Calculated properties

## Sr<sub>2</sub>Pt<sub>3</sub>InGe<sub>4</sub> (space group P-4m2), neutral Pt vacancy defect (Vac<sub>Pt</sub>) (5-fold site), 30-atom cell
HSE06 results
density of states within about 0.4 eV of the Fermi level: 0.344 states/eV per atom

## Zr2VFe3 (space group R-3m)
LDA results
density of states within about 0.4 eV of the Fermi level: 1.236 states/eV per atom
spin polarisation near the Fermi level: -12.71 %
largest spin moment on one atom: 1.216 μB

## Pt3B2 (space group R-3c), Ga substituting for B, 1 in 16
MS0 results
density of states within about 0.4 eV of the Fermi level: 0.153 states/eV per atom

## In<sub>5</sub>GaN<sub>5</sub>Sb (space group P3m1)
WC results
density of states within about 0.4 eV of the Fermi level: 0.113 states/eV per atom

## MoNi14Ga (space group P4/mmm)
LDA results
density of states within about 0.4 eV of the Fermi level: 1.481 states/eV per atom
spin polarisation near the Fermi level: -26.78 %
largest spin moment on one atom: 0.614 μB

## Ti<sub>5</sub>Ge<sub>3</sub> (space group P6<sub>3</sub>/mcm), Sc-for-Ge substitution (Sc<sub>Ge</sub>), 1 in 12
r2SCAN+rVV10 results
density of states within about 0.4 eV of the Fermi level: 0.761 states/eV per atom

## ordered Ga<sub>0.4</sub>Al<sub>0.6</sub> (space group R-3m), neutral Al vacancy defect (Vac<sub>Al</sub>) (next to 6 Al and 6 Ga), 65-atom cell
LDA results
density of states within about 0.4 eV of the Fermi level: 0.381 states/eV per atom

## Sc<sub>5</sub>Si<sub>3</sub> (space group P6<sub>3</sub>/mcm), Ca-for-Sc substitution (Ca<sub>Sc</sub>) (8-fold site), 1 in 30
PBEsol results
density of states within about 0.4 eV of the Fermi level: 0.680 states/eV per atom

## SnGe<sub>11</sub> (space group Pmm2), neutral Ge vacancy defect (Vac<sub>Ge</sub>) (site 2 of 7), 24-atom cell
TPSS results
density of states within about 0.4 eV of the Fermi level: 0.196 states/eV per atom

## Pd<sub>3</sub>Ga (space group P6<sub>3</sub>/mmc)
r2SCAN-L results
density of states within about 0.4 eV of the Fermi level: 0.809 states/eV per atom

## NbWS<sub>2</sub>Te<sub>2</sub>, nanosheet
SOGGA results
density of states within about 0.4 eV of the Fermi level: 0.540 states/eV per atom

## Ti<sub>2</sub>AgAl<sub>3</sub> (space group R-3m), Sn-for-Al substitution (Sn<sub>Al</sub>), 1 in 12
HSE06 results
density of states within about 0.4 eV of the Fermi level: 0.354 states/eV per atom
spin polarisation near the Fermi level: -33.64 %
net spin moment of the cell: 6.572 μB
largest spin moment on one atom: 1.089 μB

## Y<sub>3</sub>PdAuAgIn<sub>3</sub> (space group P3), neutral interstitial N atom (N<sub>i</sub>), 27-atom cell
rev-vdW-DF2 results
density of states within about 0.4 eV of the Fermi level: 0.441 states/eV per atom

## ordered HfGa<sub>0.5</sub>Al<sub>1.5</sub> (space group R-3m), Zr-for-Hf substitution (Zr<sub>Hf</sub>), 1 in 8
r2SCAN results
density of states within about 0.4 eV of the Fermi level: 0.321 states/eV per atom

## ZrNbCN (space group P3m1), neutral N interstitial, 36-atom cell
PBEsol results
density of states within about 0.4 eV of the Fermi level: 0.250 states/eV per atom

## SrMgNiGa (space group R3m), Ba-for-Sr substitution (Ba<sub>Sr</sub>), 1 in 8
rev-vdW-DF2 results
density of states within about 0.4 eV of the Fermi level: 0.676 states/eV per atom

## Pd<sub>4</sub>CuIn (space group C2/m)
HSE06 results
density of states within about 0.4 eV of the Fermi level: 0.280 states/eV per atom

## Ni2Al3 (space group I4/mmm)
rev-vdW-DF2 results
density of states within about 0.4 eV of the Fermi level: 0.273 states/eV per atom

## Sc<sub>3</sub>SnCN (space group P-3m1), O-for-N substitution (O<sub>N</sub>), 1 in 6
LDA results
density of states within about 0.4 eV of the Fermi level: 0.350 states/eV per atom

## Zr<sub>3</sub>CuAl<sub>3</sub>Ge<sub>2</sub> (space group P-62m)
rev-vdW-DF2 results
density of states within about 0.4 eV of the Fermi level: 0.367 states/eV per atom

## ScPt<sub>2</sub>Zn<sub>3</sub> (space group P6/mmm), neutral Sc-on-Zn antisite defect (Sc<sub>Zn</sub>), 36-atom cell
SCAN+rVV10 results
density of states within about 0.4 eV of the Fermi level: 0.445 states/eV per atom

## Zr<sub>3</sub>V<sub>3</sub>C (space group Fd-3m), B-for-C substitution (B<sub>C</sub>), 1 in 4
PBEsol results
density of states within about 0.4 eV of the Fermi level: 1.234 states/eV per atom

## CrPd14Ga (space group P4/mmm), neutral Cr-on-Pd antisite (site 2 of 5), 32-atom cell
r2SCAN results
density of states within about 0.4 eV of the Fermi level: 1.137 states/eV per atom
spin polarisation near the Fermi level: 25.26 %
largest spin moment on one atom: 3.494 μB

## Y3Fe4Ga4 (space group I-42m)
LDA results
density of states within about 0.4 eV of the Fermi level: 0.997 states/eV per atom
spin polarisation near the Fermi level: -30.80 %
largest spin moment on one atom: 1.725 μB

## Zr<sub>2</sub>BiAs (space group P6<sub>3</sub>/mmc), Mg-for-Bi substitution (Mg<sub>Bi</sub>), 1 in 8
rev-vdW-DF2 results
density of states within about 0.4 eV of the Fermi level: 0.460 states/eV per atom

## Si<sub>3</sub>C (space group P-6m2), O-for-C substitution (O<sub>C</sub>), 1 in 8
GFN1-xTB (tight binding) results
density of states within about 0.4 eV of the Fermi level: 0.303 states/eV per atom

## Nb<sub>3</sub>VRu<sub>4</sub> (space group P4/mmm), neutral Nb vacancy defect (Va<sub>Nb</sub>) (14-fold site), 32-atom cell
TM results
density of states within about 0.4 eV of the Fermi level: 0.844 states/eV per atom

## Sc<sub>3</sub>HfTi<sub>4</sub>N<sub>8</sub> (space group C2/m)
BLYP results
density of states within about 0.4 eV of the Fermi level: 0.367 states/eV per atom

## Sr2CaAu4Ga3 (space group P-4m2)
HSE06 results
density of states within about 0.4 eV of the Fermi level: 0.400 states/eV per atom

## ordered Ge<sub>0.5</sub>Si<sub>3</sub>Sn<sub>0.5</sub>C<sub>3</sub> (space group Cm), neutral interstitial Li atom (Li<sub>i</sub>), 42-atom cell
r2SCAN results
density of states within about 0.4 eV of the Fermi level: 0.102 states/eV per atom

## ordered In<sub>2.5</sub>Al<sub>0.5</sub>NAs<sub>2</sub> (space group P3m1), neutral N vacancy defect (Vac<sub>N</sub>) (4-fold site), 36-atom cell
LDA results
density of states within about 0.4 eV of the Fermi level: 0.168 states/eV per atom

## Ag<sub>7</sub>In (space group Fm-3m), Sn-for-In substitution (Sn<sub>In</sub>), 1 in 4
r2SCAN results
density of states within about 0.4 eV of the Fermi level: 0.234 states/eV per atom